First-principles data

1. AlCd$_5$Ag$_4$ in P4/mmm, tetragonal: MACE-MPA-0 (machine-learned potential) (remark: without LO-TO splitting) top optical phonon 166 cm-1
2. VWTa$_2$S$_8$ in P3m1, trigonal: r2SCAN+rVV10 volume 18.8 Å³/atom
3. C6H18BGaO in P21/c, at 2 GPa: r2SCAN+D3(BJ) hole mass (harmonic mean over directions) 3.599 m_e
4. BeZn4Se3Te2 in Imm2: PBEsol hole mass (harmonic mean over directions) 0.241 m_e
5. Co$_2$MgGe in P4/mmm, tetragonal: PBEsol longitudinal speed of sound in a polycrystal 6.011 km/s, transverse speed of sound in a polycrystal 3.292 km/s, elastic Debye temperature 477.9 K
6. Cu$_5$Ge in R32, rhombohedral, under uniaxial strain of +1.5% in the [11-20] direction: PET-OMat-S (machine-learned potential) energy relative to the unstrained cell 0.717 meV/atom, uniaxial stress, positive in tension 1.312 GPa
7. Ca$_4$Cs$_4$AsPSb$_2$ in C2, monoclinic: PBEsol energy relative to the I4mm order -3.899 meV/atom
8. Cs2AgCoCl6 in P-3m1: PET-OMat-S (machine-learned potential) (remark: without LO-TO splitting) top optical phonon 307 cm-1
9. FeRuZrSi in F-43m, cubic: WC (remark: doubtful: the gap is so narrow that the bands may be inverted) hole mass (harmonic mean over directions) 0.209 m_e
10. Xe in Im-3m, +1.2% shear strain between [001] and [110]: r2SCAN+D3(BJ) energy relative to the unstrained cell 0.092 meV/atom, shear stress 0.038 GPa
11. EuFCl in P4/nmm, tetragonal, under uniaxial strain of +2% in the [001] direction: PBEsol mean electron mass 1.00 m_e
12. PdTe2 in P-3m1, -3% biaxial strain in the (10-10) plane: r2SCAN lattice constant c 5.101 Å, density 8.257 g/cm³, mean distance to the nearest neighbour 2.697 Å, shortest distance from Pd to its first shell of neighbours 2.697 Å, longest distance from Pd to its first shell of neighbours 2.725 Å, strain normal to the (10-10) plane 2.672 %; vs measured: unstrained PdTe2 (Cd(OH)2 (C6) type, P-3m1): density 8.33 g/cm³ (single crystal, pycnometry); unstrained PdTe2 (Cd(OH)2 type, P-3m1): a = 4.037, c = 5.126 Å (293 K, X-ray powder diffraction)